Calculated properties

Rh2MnMg (Fm-3m), cell parameters taken from MgTaRh2
functional: DFT-PBEsol
DOS near E_F (about ±0.2 eV): 1.080 states/eV per atom
average v_F: 2.523 10⁵ m/s
spin polarisation near the Fermi level: 57.10 %
VRH shear modulus G: 50.77 GPa
VRH Young's modulus: 130.6 GPa
C11: 139.5 GPa

TaZrK2C6 (Fm-3m), cell parameters taken from K2ZrTaO6
functional: DFT-r2SCAN
DOS near E_F (about ±0.2 eV): 0.523 states/eV per atom

Ni7Hg (Fm-3m)
functional: DFT-r2SCAN
DOS near E_F (about ±0.2 eV): 1.132 states/eV per atom
spin polarisation near the Fermi level: -73.54 %
largest single-site spin moment (m_max): 0.797 μB

MoP2 (molybdenum diphosphide) (Cmc21), -0.8% isotropic strain within the (001) plane
functional: DFT-r2SCAN
DOS near E_F (about ±0.2 eV): 0.152 states/eV per atom
strain energy E_s: 2.247 meV/atom
average in-plane stress (σ_xx + σ_yy)/2 (tensile > 0): -3.149 GPa

AgAu2Pb (Cmc21), on the lattice of AgAu2Sn
functional: DFT-r2SCAN
remark: doubtful
DOS near E_F (about ±0.2 eV): 0.363 states/eV per atom

Ag2Cu7 (P-31m), on the lattice of Ni2Cu7
functional: DFT-PBEsol
DOS near E_F (about ±0.2 eV): 0.257 states/eV per atom
VRH shear modulus G: 86.92 GPa
VRH Young's modulus: 237.0 GPa
C11: 458.2 GPa
C12: 246.7 GPa
C13: 184.6 GPa

Pd6InTe (P4/mmm), uniaxial strain ∥ [110]: +2%
functional: optB86b-vdW
DOS near E_F (about ±0.2 eV): 0.520 states/eV per atom

Ga2Sb2NP3 (P3m1)
functional: TASK
DOS near E_F (about ±0.2 eV): 0.115 states/eV per atom